Q: What does r²SCAN molecular dynamics give for a recoil event initiated on the aluminum sublattice of Al$_{2}$O$_{3}$ (corundum structure, bonded to 6 O, 190-atom cell at 0 K, kicked about 3° off [000-1], 61° from pointing at a bonded neighbour, on a line that passes 0.2 Å from the Al atom 3.8 Å ahead, one trajectory after a recoil of 61.6 eV) (remark: there may be one vacancy fewer)?
A: The number of aluminum vacancies remaining is 3 and the number of oxygen vacancies remaining is 0.00.